First-principles data

F_i in bcc Mo at the asymmetric Σ75 GB (3 4̄ 0)/(2 1̄1 10), 52.2°, 129 sites prescreened with a machine-learned potential, this one at rank 1 from the most stable, 0.67 solute atoms per square nanometre
functional: DFT (PBEsol)
remark: not checked against measurements
binding energy relative to the solute's most stable bulk Mo site, negative when bound: -3.05 eV